Crystal, Symmetry, System, Functional, Remark, Result
the gas-phase reaction cyclo[CH(SiH3)CHCHCHCH] → CpH + SiH2, -, -, rev-vdW-DF2//PBE0-D3(BJ), the same calculation in ωB97M-V missed its lab check on main-group barriers, enthalpy of activation at 298 K for a single step 244.4 kJ mol⁻¹
HfO2, Pca2_1, "interstitial O (O(i)), charge -1, spin 1/2, about C1 symmetry, nucleus: Hf with 8 O at 2.06 to 2.49 Å, 2.1 Å from the atom with the most spin", HSE06, this charge is never the stable one; the electron may be partly the host's own; the isotropic part lacks core polarization, ¹⁷⁷Hf principal hyperfine coupling constant (smallest in magnitude) -23.7 MHz; ¹⁷⁷Hf principal hyperfine coupling constant (middle by magnitude) -25.8 MHz; largest-magnitude principal value of the ¹⁷⁷Hf hyperfine tensor -26.9 MHz
"amorphous Si28B6P4O75 (BPSG, 3 B : 2 P : 14 Si)", -, "reaction P-O + H2O → P-OH + H-O of one molecule with one P-O bond, arithmetic mean across 3 typical bonds", r2SCAN+rVV10, "barely checked against measurements; the glass is a bond-switching model; probably about 0.2 eV too low, to judge by coupled cluster on molecules; the H passes by way of another atom; includes the molecule's move from another atom, where it may react more easily; at some sites a higher saddle may lie on the way", transition-state energy above the molecule's lowest state beside the bond 1.86 eV
polar Pca2₁ phase of HfO2 with 12.5 cat.% Y and compensating vacancies on 3.12% of O sites, -, "fully relaxed, single Hf28Y4O62 SQS", r²SCAN, -, "average low-frequency dielectric constant at constant strain 22.2; static k value along the long a-axis at fixed strain 19.3; static dielectric constant along b at fixed strain 22.8; ε_cc(0) at fixed strain, c being the polar axis 24.5"